Calculated properties

DFT (r2SCAN) gives orthorhombic nickel monosilicide (space group Pmmn, no. 59) a density of states within about 0.4 eV of the Fermi level of 0.261 states/eV per atom.